DFT results

crystal; symmetry; case; theory; result
Sn₂Au₃Pd₂; C2/m; (100)-oriented surface, 9.2 Å thick layer; hybrid DFT (HSE06); calculated band gap 0.00 eV
RhCu3; I4/mmm; (100) surface, 5.5 Å film; r2SCAN+SOC; density of states within about 0.2 eV of the Fermi level 0.997 states/eV per atom
Hf₄SiP; P4/mcc; (101)-oriented surface, 6.0 Å thick layer; BLYP; work function 2.72 eV
Mo3P; C2; As substituting for P, 1 in 8; DFT (r2SCAN); "lattice constant a 10.96 Å; lattice constant b 9.808 Å; lattice constant c 4.832 Å; mean distance from the doped site to its 8 nearest neighbours 2.542 Å; change in volume per atom 0.790 %"